Calculated properties

clean Ta(110), ordered monolayer of the amine C12H27N (R-NH2 → RNH2*, R = dodecyl), surface density 4.35 molecules per nm², 1 in each cell; BEEF-vdW on rev-vdW-DF2 geometries (remark: this kind of calculation missed its lab check; such changes were mostly too negative); work function shift ΔΦ on coating: -2.81 eV
bare Ir(111), ordered monolayer of the thiol C12H10S (R-SH → RS* + ½ H2, R = biphenyl-4-yl), 3.93 molecules per nm², 2 per cell; optB88-vdW on rev-vdW-DF2 geometries (remark: this kind of calculation missed its lab check; such changes were mostly too negative; noisy by about 0.05 eV); work function shift ΔΦ on coating: -1.94 eV